Crystal; Symmetry; System; Theory; Remark; E_f [eV]
tetragonal Co₂FeMn; I4̄m2, no. 119; neutral Fe_Mn, 32-atom supercell, referenced to the pure elements; MACE-MPA-0 (machine-learned potential); -; 0.09
monoclinic SnSTe; C2, no. 5; neutral Sn_Te (site 2 of 2), 24-atom supercell, referenced to the pure elements; GGA-PBEsol; -; -0.12
Ga4Al3As6Sb; Cm; neutral Al vacancy (site 1 of 3), 56-atom cell, from the pure elements; GGA-PBEsol; doubtful; 2.65
monoclinic Cu₂Ag₃Co₂; Cm, no. 8; neutral Ag_Co (next to 5 Ag, 2 Co and 5 Cu), 35-atom supercell, referenced to the pure elements; SCAN+rVV10; doubtful: it includes the strain energy of another functional's geometry; -0.72
BaAu2In; R-3m; neutral Au vacancy, 32-atom cell, from the pure elements; vdW-DF-cx; doubtful: it includes the strain energy of another functional's geometry; 0.88
SrPtCuAs2; P4/nmm; neutral Cu interstitial, 30-atom cell, from the pure elements; r²SCAN; -; 1.83
cubic Au₂ScMg; Fm3̄m, no. 225; neutral Mg_Au, 64-atom supercell, referenced to the pure elements; WC; doubtful: it includes the strain energy of another functional's geometry; 1.32
orthorhombic ordered In₁.₅Ga₁.₅S₄; Imm2, no. 44; neutral Vac_In (6-fold site), 28-atom supercell, referenced to the pure elements; HSE; doubtful: it includes the strain energy of another functional's geometry; -0.33
monoclinic ordered Mg₀.₅Zn₀.₅Se; Cm, no. 8; neutral Mg_Zn (site 2 of 3), 24-atom supercell, referenced to the pure elements; LDA; doubtful: it includes the strain energy of another functional's geometry; -1.07
orthorhombic Ni₆PtMn₅; Pmmm, no. 47; neutral Vac_Ni (next to 6 Mn, 4 Ni and 2 Pt), 24-atom supercell, referenced to the pure elements; r²SCAN; doubtful: it relaxed to a cell whose proportions differ from the given one's by over 8%; 1.08
tetragonal Sn₂Y₂La₂O; I4/mmm, no. 139; neutral Vac_O, 35-atom supercell, referenced to the pure elements; HSE; doubtful: it includes the strain energy of another functional's geometry; 6.20
trigonal ordered Hf₀.₈Zr₀.₂S₁.₈Se₀.₂; P3m1, no. 156; neutral S_Hf (site 2 of 4), 45-atom supercell, referenced to the pure elements; rVV10; -; 5.11
orthorhombic Sn₂MnSbO₈; Cmmm, no. 65; neutral Vac_O (next to 1 Mn, 1 Sb and 1 Sn), 24-atom supercell, referenced to the pure elements; BLYP; doubtful: it includes the strain energy of another functional's geometry; 2.00
cubic ZnRh₂Ge; Fm3̄m, no. 225; neutral Vac_Ge, 32-atom supercell, referenced to the pure elements; r2SCAN+SOC; doubtful; 0.72
orthorhombic ordered W₀.₂₅Mo₀.₇₅S₁.₅Se₀.₅; Imm2, no. 44; neutral S_Se, 24-atom supercell, referenced to the pure elements; LDA; doubtful: it includes the strain energy of another functional's geometry; -0.56
tetragonal PdPt₃Ca₂Ge₄; P4̄m2, no. 115; neutral Pd_Pt (4-fold site), 30-atom supercell, referenced to the pure elements; GGA-PBEsol; doubtful: it relaxed to a cell whose proportions differ from the given one's by over 8%; 0.15
orthorhombic ordered GaP₀.₆As₀.₄; Imm2, no. 44; neutral Vac_Ga (next to 3 As and 1 P), 50-atom supercell, referenced to the pure elements; r²SCAN; doubtful; 3.93
tetragonal FeSb₂O₆; P4₂/mnm, no. 136; neutral Vac_Fe, 36-atom supercell, referenced to the pure elements; r²SCAN; doubtful; 2.76
RbHg2F5; Immm; neutral Li interstitial, 32-atom cell, from the pure elements; BEEF-vdW; doubtful: it includes the strain energy of another functional's geometry; -3.08
HfZr3S4Se4; P1; neutral Se vacancy (site 4 of 4), 24-atom cell, from the pure elements; vdW-DF; doubtful: it includes the strain energy of another functional's geometry; 3.25
orthorhombic VTi₃C₃; Cmcm, no. 63; neutral Va_Ti (site 2 of 2), 28-atom supercell, referenced to the pure elements; r²SCAN; -; 7.10
Ag3NbSe2Te2; Cmm2; neutral Nb-on-Te antisite, 32-atom cell, from the pure elements; r²SCAN; -; 5.26
TaSn3S2Se6; P3m1; neutral Se vacancy (site 1 of 6), 48-atom cell, from the pure elements; r2SCAN+D3(BJ); -; 2.00
InGa5Al2Sb8; P1; neutral Ga interstitial, 32-atom cell, from the pure elements; GGA-PBEsol; -; 1.08
tetragonal AuKSe₂; P4/mbm, no. 127; neutral Vac_K, 32-atom supercell, referenced to the pure elements; PET-OMat-S (machine-learned potential); -; 2.57
monoclinic BiAlSr₂O₆; P2₁/c, no. 14; neutral Vac_O (site 3 of 3), 40-atom supercell, referenced to the pure elements; PBEsol+D3; doubtful: it includes the strain energy of another functional's geometry; 1.85
monoclinic Nb₂ScMgN₄; P2/m, no. 10; neutral Vac_Sc, 32-atom supercell, referenced to the pure elements; vdW-DF-C09; doubtful: it includes the strain energy of another functional's geometry; 5.01
tetragonal CuPt₄Nb₅; P4/mmm, no. 123; neutral Nb_Pt (site 1 of 2), 40-atom supercell, referenced to the pure elements; rMS-RPBEl; doubtful: it includes the strain energy of another functional's geometry; 2.40
tetragonal ordered Hf₁.₅Zr₀.₅Mn; P4/mmm, no. 123; neutral Vac_Zr, 24-atom supercell, referenced to the pure elements; GGA-PBEsol; -; 2.22
La3Sc2Ge3; P63/mcm; neutral N interstitial, 32-atom cell, from the pure elements; OFR2; doubtful: it includes the strain energy of another functional's geometry; -3.33
monoclinic NiIrCa; C2/m, no. 12; neutral Vac_Ni, 36-atom supercell, referenced to the pure elements; r2SCAN+rVV10; doubtful: it includes the strain energy of another functional's geometry; 1.45
tetragonal AgPt₉Y₂; P4/mmm, no. 123; neutral Y_Pt (site 4 of 4), 24-atom supercell, referenced to the pure elements; r²SCAN; doubtful: it includes the strain energy of another functional's geometry; -1.77